DFT results

When monoclinic actinium beryllium thorium nitride (AcBeThN₃) (space group P2₁/m) is calculated with r2SCAN+SOC, the valence-band spin splitting is 0.00 meV, the spin-splitting coefficient αVB is 0.00 eV Å, the CB spin splitting is 0.00 meV and the CB spin-splitting coefficient α is 0.00 eV Å.

When the 193Ir Mössbauer spectrum of tetragonal intermetallic Ir₂WAl (space group P4/mmm) is calculated with r2SCAN, the isomer shift (IS) at the Ir site relative to Ir metal is 0.36 mm/s.

When monoclinic cesium rubidium rhenium oxide (Cs₃Rb₂ReO₆) (space group C2/m) is calculated with HSE06, the theoretical Eg (direct) is 3.62 eV, the theoretical band-gap energy (incl. SOC) is 3.55 eV and the theoretical direct band gap with SOC is 3.58 eV.

When Sc6GaAl (space group Pm-3) is calculated with r2SCAN, the ΔHf is -0.25 eV/atom.

We ran r2SCAN on monoclinic KEu(CO₃)₂ (space group C2/c) and found that its mean atomic volume is 13.5 Å^3/atom.

When monoclinic MgMnSi₂O₆ (space group C2/c) is calculated with HSE06, the maximum absolute site-projected moment within Mn spheres is 4.21 μB.

We ran r2SCAN+rVV10 on orthorhombic cesium beryllium vanadium sulfide (Cs₂BeVS₄) (space group Fddd) and found that its occupation n_5p per Cs atom is 6.0, its Cs 5p-band center vs. EF (occupied states) is -9.13 eV, its occupation n_3d per V atom is 3.7, its V 3d-band center vs. EF (occupied states) is -3.19 eV, its occupation n_3p per S atom is 4.7 and its S 3p-band center vs. EF (occupied states) is -3.39 eV.

When Ca2Zn2Al (space group Immm) is calculated with r2SCAN, the ħω_p (intraband, unscreened) is 4.61 eV, the smallest eigenvalue of the unscreened plasma frequency tensor is 3.74 eV, the lowest plasmon energy is 11.17 eV, the plasmonic FOM (−Re ε/Im ε) at 633 nm is 0.89, the αs (opaque sample) is 34 % and the T_lum (film thickness 10 nm) is 32 %.